Calculated properties

According to PBE, the Cu3Si(100) surface in I4/mmm, tetragonal (7.2 Å film) has a calculated energy band gap of 0.00 eV. At the PET-MAD-S 1.6+D3(BJ) (machine-learned potential) level, Cd3Br5Cl in Cm, monoclinic shows a bulk modulus K of 21 GPa. According to PBE+D3(BJ), Re substituting for Mo in WMoS2Se2 in P-6m2 (1 in 4) has a substitutional energy of 1.81 eV. At the PET-OMat-S (machine-learned potential) level, CsBaI3 in Pnma, orthorhombic shows a formation energy from the elements of -1.85 eV atom⁻¹. At the PBE+rVV10L level, neutral antisite Mn on the Co sublattice (Mn_Co) in MnCoF4 in Cmm2, orthorhombic (24-atom cell, from the pure elements) (remark: doubtful: it includes the strain energy of another functional's geometry) shows a ΔE_f of -2.07 eV. According to PBEsol, SnSi2CGe2 in Cm, monoclinic has an atomic volume of 19.1 A^3/atom. At the PET-MAD-S 1.6 (machine-learned potential) level, InGaB2Sb4 in Cm, monoclinic shows a G_VRH of 36.82 GPa, a VRH Young's modulus of 92.28 GPa, a highest Γ-point phonon frequency of the simulation cell of 527.6 cm-1, a polycrystalline Poisson's ratio ν (Hill average) of 0.253, a theoretical Vickers hardness (H_v, empirical model) of 5.560 GPa and a polycrystalline P-wave velocity of 4.344 km s⁻¹. At the BKS (force field) level, the (100) facet of stishovite (SiO2) (12.6 Å film) shows an E_surf of 3.04 J/m². Experiment gives SiO2 (phase not stated) a mean surface energy of 0.307 J/m² (silica). At the PW91 level, the AgAl5(100) surface in C2/m, monoclinic (21.2 Å film) (remark: doubtful: it includes the strain energy of another functional's geometry) shows an E_surf of 0.78 J/m². At the PBE level, Pd substituting for Cu in Cu2CdSnTe4 in I-42m (1 in 8) (remark: doubtful) shows a total spin magnetic moment of the cell of 0.000 μ_B and a maximum site-projected spin moment of 0.000 μ_B. According to PBE, a neutral single vacancy (Vac_Pt) in fcc Pt (27-atom cell) has an average DOS within approximately ±0.4 eV of the Fermi level of 1.451 states/eV per atom. According to HSE06@PBE, the 3C-SiC(110) surface (10.8 Å film, hydrogen-capped) has an ionization potential of 5.70 eV. According to PBE, the GeSiO4(100) surface in Pmn21, orthorhombic (5.6 Å film) has an electron affinity (EA) of 5.23 eV. At the PBEsol level, InTaS2Se2 in P21/c shows an atomic volume of 21.1 A^3/atom. According to vdW-DF-cx, Cu6SeS5 in P3m1 has an average DOS within approximately ±0.4 eV of the Fermi level of 0.342 states/eV per atom. According to LDA, CsK3Ag2SbBi in Pm, monoclinic (remark: doubtful) has a direction-averaged hole mass m_h (harmonic mean) of 1.992 m₀.